DFT results

[LDA (VWN)] TiCo2NiSi2 (P21/m): near-Fermi-level density of states (DOS, window half-width ≈ 0.4 eV) = 0.683 states/eV per atom
[rVV10] 4Hc-tantalum diselenide, chromium atom occupying a tantalum lattice site (site 1 of 2), 1 in 12: near-Fermi-level density of states (DOS, window half-width ≈ 0.4 eV) = 0.616 states/eV per atom, spin polarisation of the electronic states near the Fermi level = -11.63 %, total spin moment ms of the cell = 2.074 Bohr magnetons, highest spin magnetic moment among all atomic sites = 2.059 Bohr magnetons
[SOGGA] triclinic Ba1 Ga2 Ni3 (P-1): near-Fermi-level density of states (DOS, window half-width ≈ 0.4 eV) = 0.710 states/eV per atom
[HSE06] orthorhombic Sc3 Se2 Si1 (Immm): near-Fermi-level density of states (DOS, window half-width ≈ 0.4 eV) = 0.272 states/eV per atom, Hill shear modulus = 57.90 GPa, Young's modulus (Voigt–Reuss–Hill average) = 141.7 GPa, Poisson's ratio from the Hill-averaged bulk and shear moduli = 0.224
[HSE06] rhombohedral Bi1 Pd2 Sr1 (R-3m) (remark: doubtful): near-Fermi-level density of states (DOS, window half-width ≈ 0.4 eV) = 0.360 states/eV per atom
[v2-sregTM] tetragonal Ge2 Hf2 Mo1 (P4/mbm): near-Fermi-level density of states (DOS, window half-width ≈ 0.4 eV) = 0.327 states/eV per atom
[rev-vdW-DF2] orthorhombic Ba2 Ga4 Pt5 (Fmmm), zinc atom occupying a gallium lattice site, 1 in 12: near-Fermi-level density of states (DOS, window half-width ≈ 0.4 eV) = 0.385 states/eV per atom
[r2SCAN] hexagonal Pd6 Sn2 Te1 (P-62m), iron atom occupying a palladium lattice site (13-fold site), 1 in 18: near-Fermi-level density of states (DOS, window half-width ≈ 0.4 eV) = 0.379 states/eV per atom, spin polarisation of the electronic states near the Fermi level = -5.70 %, total spin moment ms of the cell = 2.402 Bohr magnetons, highest spin magnetic moment among all atomic sites = 2.970 Bohr magnetons
[mBEEF] rhombohedral Ca3 Mg1 Pd8 (R3m), cadmium atom occupying a calcium lattice site (next to 3 Ca, 1 Mg and 12 Pd), 1 in 12 (remark: doubtful): near-Fermi-level density of states (DOS, window half-width ≈ 0.4 eV) = 0.576 states/eV per atom
[HSEsol] cubic Co7 Ge6 Zr4 (Im-3m), tin atom occupying a germanium lattice site, 1 in 12: near-Fermi-level density of states (DOS, window half-width ≈ 0.4 eV) = 0.408 states/eV per atom
[r2SCAN] orthorhombic B6 Ni1 Ta8 (Amm2), middle pair: near-Fermi-level density of states (DOS, window half-width ≈ 0.4 eV) = 0.474 states/eV per atom, binding energy Eb of the defect pair (negative for attraction) = -0.698 eV
[LDA] rhombohedral Ag1 Cl6 Mo1 (R-3), niobium atom occupying a molybdenum lattice site, 1 in 4: near-Fermi-level density of states (DOS, window half-width ≈ 0.4 eV) = 0.455 states/eV per atom, spin polarisation of the electronic states near the Fermi level = 50.17 %, total spin moment ms of the cell = 2.982 Bohr magnetons, highest spin magnetic moment among all atomic sites = 0.790 Bohr magnetons